Crystal & Symmetry & System & Functional & Volume [Å³ per atom] \\
\hline
ZrTiNb$_{2}$N$_{4}$ & #160 & +1% biaxial strain in the (0001) plane & r2SCAN meta-GGA & 10.9 \\